LDA run on ordered In0.5Ga0.5P0.25Sb0.75 (P3m1), P = 2 GPa finished: V/N = 27.9 Å³ per atom
TM run on NaCl-type plutonium antimonide finished: calculated E_gap = 0.00 eV
PET-OMat-S (machine-learned potential) run on Mg-Mn-Ru-Ga compound MgMnRu4Ga2 (P4/mmm) finished: formation energy from the elements = -0.16 eV atom⁻¹
r²SCAN run on ordered AlP0.4As0.6 (I-4m2), P = 2 GPa finished: E_onset (α = 10 μm⁻¹) = 3.695 eV, reflectance at 589 nm = 25.85 %, refractive index at 589 nm = 3.068, extinction coefficient k at 589 nm = 0.001, refractive index at 193 nm = 1.538, extinction coefficient k at 193 nm = 3.019
HSE06 run on As2Sb2TaZr3 (P-6m2) finished: calculated E_gap = 0.00 eV
r²SCAN run on strontium vanadium oxide SrV10O15 (Cmce), uniaxial strain ∥ [010]: +3% finished: strain energy per atom = -44.60 meV per atom
HSE06+D3(BJ) run on MoS2 (moly disulfide) (R-3m), fixed NbS2 cell finished: C13 = 3.09 GPa, C33 = 56.19 GPa, C44 = 16.64 GPa, ν_VRH = 0.110
PBEsol run on ordered ZnS0.5Se0.5 (Cm), uniaxial strain ∥ [100]: -0.5% finished: orientationally averaged effective hole mass (harmonic average) = 0.333 m_e, strain energy per atom = 0.163 meV per atom, uniaxial stress σ (positive in tension) = -0.421 GPa
SevenNet-0 (machine-learned potential) run on lanthanum titanium oxide La3TiO (Pm-3m) finished: formation energy from the elements = -0.97 eV atom⁻¹
HSE06 run on Pt-Co-Al compound PtCoAl (P63/mmc) finished: net spin moment = 0.54 μB per atom
HISS run on Ba-Sr-Ir-Zn compound BaSrIrZn6 (P3m1) finished: V/N = 21.6 Å³ per atom
r²SCAN run on CsScS2 (P63/mmc) finished: C33 = 108.9 GPa, C44 = 27.88 GPa, ν_VRH = 0.247, polycrystalline longitudinal sound velocity = 4.856 km s⁻¹, polycrystalline shear wave velocity = 2.816 km s⁻¹, elastic Debye temperature θ_D = 314.5 K